Simulation summary

Within a mean-field microkinetic model on r2SCAN+rVV10//rev-vdW-DF2 (worse than guessing on published processes), thermal ALD of NiSi on Ni/Si-terminated NiSi(010) (axes b < a < c) from NiCp2, then SiH3Cl (doses: 10 Pa for 2 s then 100 Pa for 10 s, with 5 s purges) (remark: this model missed its lab check; growth from the precursor alone may be false; the model has no sink for the precursor's carbon, so any that stays limits growth; some by-products' volatility is assumed; no growth of NiSi, with solid SiC favoured; that may be false, as this functional puts deposition too far uphill) is found to have a net Ni growth per cycle (200 °C) of 0.00 atoms/nm², a net Si growth per cycle (200 °C) of 0.00 atoms/nm², a net Ni growth per cycle (300 °C) of 0.00 atoms/nm², a net Si growth per cycle (300 °C) of 0.00 atoms/nm², a net Ni growth per cycle (400 °C) of 0.00 atoms/nm² and a net Si growth per cycle (400 °C) of 0.00 atoms/nm².
a two-step thermal ALD cycle Ni(dmap)2 → CH3OH depositing Ni on Ni(111) (doses: 10 Pa for 2 s then 100 Pa for 10 s, with 5 s purges, dmap: 1-dimethylamino-2-propoxide) was studied in a mean-field microkinetic model on rev-vdW-DF2 (worse than guessing on published processes) (remark: this model missed its lab check; may miss an oxide, with no Hubbard U; the model has no sink for the precursor's carbon, so any that stays limits growth; no growth of Ni, with solid C favoured; that may be false, as this functional puts deposition too far uphill; the precursor alone deposits more if its residues can form a compound), where its net Ni growth per cycle (200 °C) equals 0.00 atoms/nm² and its net Ni growth per cycle (300 °C) equals 0.021 atoms/nm².